Simulation summary

Calculations on Ag on Zn's site next to N on O's site in wurtzite ZnO (space group P63mc) (charge -1, spin 1/2, about C3v symmetry, nucleus: Zn with 1 N at 1.92 Å and 3 O at 1.99 to 2.02 Å, 1.92 Å from the atom with the most spin, mean of 3 alike) with HSE06 (remark: the isotropic part lacks core polarization) yield a principal ⁶⁷Zn hyperfine value (smallest in size) of -17.2 MHz, a principal ⁶⁷Zn hyperfine value (middle in size) of -18.6 MHz and a principal ⁶⁷Zn hyperfine value (largest in size) of -23.4 MHz.